Task: estimate the PBEsol result for ScAgSiSe₄ (I-4, No. 82).
Answer: lowest optical phonon frequency at Γ (imaginary shown as negative) 41.18 cm-1, average ε_∞ 8.227 and zero-frequency electronic refractive index (directional average) 2.868

Task: estimate the PBEsol result for SnSi3 (P-4m2) (at 2 GPa).
Answer: lowest optical phonon frequency at Γ (imaginary shown as negative) 80.54 cm-1

Q: What does PBEsol give for Al₂Mn (P4/mmm, No. 123)?
A: The lowest optical phonon frequency at Γ (imaginary shown as negative) is 215.9 cm-1.

Task: estimate the vdW-DF3-opt1 result for CaMgTe₂ (P4/mmm, No. 123).
Answer: lowest optical phonon frequency at Γ (imaginary shown as negative) 44.37 cm-1